Computed values

Formula, Space group, lab value, Method, Remark, Formation energy [eV per atom]
orthorhombic AgMg2Eu, "Cmcm, No. 63", -, PET-OMat-S (machine-learned potential), -, -0.24
orthorhombic Cu2BaO3, "Cmmm, No. 65", -, r2SCAN-L, -, -1.46
triclinic Al4TeSeS2Br4, "P1, No. 1", -, optB88-vdW, -, -1.27
Cd2Mg2HgZnS6, Cm, -, HSE06 hybrid DFT, -, -0.98
triclinic SnSi5C6, "P1, No. 1", -, PET-OMat-S (machine-learned potential), -, 0.35
cubic AlTl2NaF6, "Fm-3m, No. 225", -, WC, -, -2.69
orthorhombic Sn3Si2Ge, "Imm2, No. 44", -, DFT (PBEsol), -, 0.09
tetragonal SrGeN2, "I-42d, No. 122", -, WC, -, -0.84
tetragonal Ni2PtPdGeSi, "P4mm, No. 99", -, HSE06 hybrid DFT, -, -0.67
cubic ScGd3O, "Pm-3m, No. 221", -, SevenNet-0 (machine-learned potential), not the ground state, -1.20
RhAl2In, I-4m2, -, DFT-LDA, -, -0.26
orthorhombic MgGaNiRu, "Pmmm, No. 47", -, optB86b-vdW, -, -0.27
orthorhombic In3ScO6, "Pmn2_1, No. 31", -, DFT (PBEsol), -, -1.96
cubic Ti2TaZr, "Fm-3m, No. 225", -, MACE-MPA-0 (machine-learned potential), -, 0.12
tetragonal BiBa4TeSBr, "I-4m2, No. 119", -, rev-vdW-DF2, -, -1.79
Ruddlesden-Popper Sr2TiO4, I4/mmm, formation enthalpy = -2309.2 kJ/mol (298 K), r2SCAN meta-GGA, -, -3.35